r2SCAN predicts that Li₄Ni₂GaGe₂ (space group P3m1) has a density of 5.31 g/cm³, an energy above competing phases of 42 meV/atom, a cohesive energy of 3.27 eV/atom and a states at Fermi level of 0.31 per eV per atom.
r2SCAN+rVV10 gives lanthanum nitride (space group Fm3̄m) a density of 6.86 g/cm³ and a cohesive energy of 6.10 eV/atom. As measured, LaN (cubic, Fm-3m) has a density of 6.9 g/cm³ (theoretical).
r2SCAN+rVV10 predicts that BaFeS₂ (space group C2/c) has a density of 4.41 g/cm³ and a cohesive energy of 4.84 eV/atom.
r2SCAN predicts that Ba₃Zr₃O₆N₂ (space group C2/m) has a density of 6.14 g/cm³, an energy above competing phases of 19 meV/atom and a cohesive energy of 6.55 eV/atom.
r2SCAN gives RbNa2Bi (space group Fm-3m) a density of 4.41 g/cm³, an energy above competing phases of -2 meV/atom and a cohesive energy of 1.80 eV/atom.
r2SCAN gives L21 LaAu₂In a density of 11.52 g/cm³, a cohesive energy of 4.06 eV/atom and a states at Fermi level of 0.44 per eV per atom.
PBE predicts that LaOsIrSi₂ (space group I4̄m2) has a density of 10.70 g/cm³, an energy above competing phases of -23 meV/atom, a cohesive energy of 6.70 eV/atom and a states at Fermi level of 0.47 per eV per atom.
r2SCAN gives KNi₂As₂ (space group I4/mmm) a density of 5.06 g/cm³, an energy above competing phases of 16 meV/atom, a cohesive energy of 3.62 eV/atom and a states at Fermi level of 0.53 per eV per atom.
r2SCAN gives Zr₆FeAl₂ (space group P6̄2m) a density of 5.98 g/cm³, an energy above competing phases of 40 meV/atom, a cohesive energy of 5.38 eV/atom and a states at Fermi level of 0.98 per eV per atom.
PBE gives Cs₂AgAu (space group Amm2) a density of 5.37 g/cm³, an energy above competing phases of -2 meV/atom, a cohesive energy of 1.91 eV/atom and a states at Fermi level of 0.06 per eV per atom.
PBE gives TmCu4In (space group F-43m) a density of 9.55 g/cm³, an energy above competing phases of -49 meV/atom and a states at Fermi level of 0.09 per eV per atom.
r2SCAN predicts that MgZn2P2 (space group P-3m1) has a density of 4.17 g/cm³, an energy above competing phases of -28 meV/atom and a cohesive energy of 2.77 eV/atom.